Calculated properties

Task: estimate the r²SCAN on HSE06 geometries result for the (Al<sub>Zn</sub> + Ag<sub>Zn</sub>) complex in zinc monoxide (ZnO) (charge +1, spin 1/2, about C1 symmetry, nucleus: Zn with 4 O at 1.95 to 2.03 Å, 3.35 Å from the atom with the most spin) (remark: the isotropic part lacks core polarization).
Answer: isotropic ⁶⁷Zn hyperfine coupling a -9.20 MHz and axial ⁶⁷Zn hyperfine coupling b (A∥ = a + 2b) -1.36 MHz